Calculated properties

As4Nb3Ta [No. 5] by PET-OMAD-S (machine-learned potential) -> Hill shear modulus 78.93 GPa, Young's modulus E in the Hill approximation 203.5 GPa, frequency of the highest optical mode at Γ in the computed cell 283.7 cm-1, energy relative to the composition-weighted average of NbAs and TaAs in their I41md forms -1.960 meV atom⁻¹, Poisson's ratio (Hill) 0.289, vL (polycrystal) 5.383 km/s
Al5AsP4 [No. 44] by PET-OMAD-S (machine-learned potential) -> Hill shear modulus 41.12 GPa, Young's modulus E in the Hill approximation 105.2 GPa, Poisson's ratio (Hill) 0.279, calculated Vickers hardness (empirical relation) 6.210 GPa, vL (polycrystal) 7.118 km/s, shear sound speed (polycrystalline) 3.940 km/s